Calculated properties

compound & space group & case & theory & work function [eV] \\
\hline
tantalum monoarsenide & I41md & (100) surface plane, 5.2 Å film & PBEsol & 4.72 \\